Simulation summary

BaSr$_3$Mg$_2$As$_4$ (barium strontium magnesium arsenide) [Cm, monoclinic] (+1.5% uniaxial strain parallel to [001]) was studied in GGA-PBEsol, where its E(ε) − E(0) equals 0.897 meV/atom and its uniaxial stress (+ tensile, − compressive) equals 0.665 GPa.